According to r2SCAN on r2SCAN+rVV10 geometries, a Cl atom (in CH3AlCl; bonded to Al) of reacted AlMe2Cl (split into CH3AlBrCl (with Br from the slab, with no bond to the surface) and CH3 (on Si)) on (2×1)-reconstructed Si(100) surface with each dimer atom capped by one Br (adsorbed at a surface density of 0.85 × 10¹⁴ per cm²) (remark: other products may be lower) has a Bader charge of Cl (ground state) of -0.81 e, a Bader charge of Cl (with the core hole, counting its charge) of 0.01 e and an adsorbate's gain of Bader electrons with the core hole (which overstates the charge transfer) of 0.17.
At the r²SCAN level, Cl bound to the Ti vacancy in TiC (Fm-3m, no. 225) (Cl surrounded by 5 Ti and 6 C, with matrix C pushed off the regular sites) shows a Bader charge of Cl of -0.79 e and a Bader volume of Cl of 14.9 Å³.